Calculated properties

Compound & Space group & Functional & Remark & Result & measured \\
\hline
tetragonal CdSe & P4/nmm, no. 129 & r²SCAN+rVV10 & - & ρ 6.44 g/cc; cohesive energy (E$_{coh}$) 2.60 eV per atom & CdSe (P63mc): cohesive energy 484 kJ/mol (heats of formation); CdSe (hexagonal, P63mc): density 5.67 g/cm³ \\
monoclinic Ge$_2$O$_6$Sn & C2/c, no. 15 & evGW0 & - & calculated E$_g$ 5.49 eV & - \\
tetragonal CeSbSe & P4/nmm, no. 129 & r²SCAN+rVV10 & the magnetic order is undecided & largest atomic magnetic moment 0.97 Bohr magnetons; saturation magnetization 0.14 T; Fermi-level spin polarization magnitude 59 % & - \\
CsInTe & Pnma & r²SCAN+rVV10 & - & calculated E$_g$ 1.24 eV & - \\